{"formula": "α-cristobalite SiO2(101) surface with 4.9 single silanol groups per nm²", "case": "band of the Si-O stretch of OH bonded to Si (mixed with the bend of OH bonded to Si; motion of the slab's own bonds; 8 modes per cell) at the reacting site before the step O-H* + SiMe3Cl → O-SiMe2Cl* + CH4, cell area 1.6 nm²", "xc": "PBEsol", "remark": "not checked against measurements", "absolute IR intensity A per cell (E-field perpendicular to the surface) [km/mol]": 510}